compound  space group  theory  remark  mixing energy relative to La2Pt6Ga and La2Pd6Ga in the C2/m structure [meV per atom]
La2Pd5PtGa  Cm  rMS-RPBEl  doubtful: it includes the strain energy of another functional's geometry  -7.567